Calculated properties

gaseous HfHF3, name: trifluorohydridohafnium
functional: ωB97M-V//ωB97X-D3(BJ)
H 1s character of the orbital vacated on vertical ionization: 64 %
Hf 5d character of the orbital vacated on vertical ionization: 17 %
Hf 6s character of the orbital vacated on vertical ionization: 12 %
proportion of the orbital losing an electron on vertical ionization that is not described by the free atoms' occupied shells: 4 %
RMS radius of the orbital vacated by vertical ionization: 1.2 Å

gaseous LiH, name: lithium hydride
functional: ωB97M-V//ωB97X-D3(BJ)
H 1s character of the orbital vacated on vertical ionization: 77 %
Li 2s character of the orbital vacated on vertical ionization: 20 %
RMS radius of the orbital vacated by vertical ionization: 1.3 Å

gaseous GaH3(OMe2), name: (dimethyl ether)trihydridogallium
functional: ωB97M-V//ωB97X-D3(BJ)
H 1s character of the orbital vacated on vertical ionization: 65 %
Ga 4p character of the orbital vacated on vertical ionization: 26 %
O 2p character of the orbital vacated on vertical ionization: 4 %
RMS radius of the orbital vacated by vertical ionization: 1.7 Å